Simulation summary

Sr2HfZrO6 in P4/mmm, at 20 GPa
functional: PET-OMat-S+D3(BJ) (machine-learned potential)
cell volume per atom: 12.8 A^3/atom

InSn in Pm-3m
functional: MACE-MPA-0 (machine-learned potential)
cell volume per atom: 27.3 A^3/atom

Y2PdInPb4 in P4/mmm
functional: LAK
electronic DOS in a window of about ±0.2 eV centered on the Fermi energy: 0.460 states/eV per atom

ScGaAl2O6 in R3
functional: GGA-PBE
remark: without LO-TO splitting
ω_max(Γ): 675 1/cm

bismuth vanadate in Cmmm
functional: TPSS
remark: doubtful: it includes the strain energy of another functional's geometry
ΔHf: -1.65 eV per atom

NbTiSi4 in C2/m
functional: GGA-PBE
electronic DOS in a window of about ±0.4 eV centered on the Fermi energy: 0.405 states/eV per atom

Li2TaNbO6 in I4mm, +1.5% biaxial strain in the (001) plane
functional: BLYP
cell volume per atom: 13.3 A^3/atom

CaTi2Sn2 in P4/nmm
functional: SevenNet-0 (machine-learned potential)
remark: without LO-TO splitting
ω_max(Γ): 265 1/cm

Ni in Im-3m
functional: GGA-PBEsol
remark: doubtful: the cell is unstable against strain in DFT
C11: 168.0 GPa
C12: 250.0 GPa
C44: 175.6 GPa

La11Ni4In9 in Cmmm
functional: MACE-MPA-0 (machine-learned potential)
cell volume per atom: 27.3 A^3/atom

Fe4Co3Pt in P4/mmm
functional: GGA-PBE
electronic DOS in a window of about ±0.2 eV centered on the Fermi energy: 0.969 states/eV per atom
spin polarisation in the vicinity of the Fermi level: -68.78 %
max. atomic spin moment ms: 2.821 Bohr magnetons

cubic lanthanum aluminate
functional: PW91
calculated electronic band gap: 3.57 eV
experiment: LaAlO3 (perovskite, R-3c): band gap = 5.6 eV